formula	space group	system	method	remark	deepest defect transition level, from the nearer of the VBM and CBM [eV]	defect donor level below the conduction band edge [eV]
ordered InAs0.875P0.125	No. 216	interstitial H (H_i)	a hydrogen-like model (on r2SCAN+rVV10's band mass)	a hydrogen-like estimate	0.00	0.00